Computed values

the gas-phase ligand exchange Al(CH3)2Cl + Si(CH3)3(N(CH3)2) → Al(N(CH3)2)(CH3)Cl + Si(CH3)4 | PW6B95-D3(BJ)//ωB97X-D3(BJ) (remark: not checked against measurements) | heat of reaction ΔH at 298 K -37.3 kJ/mol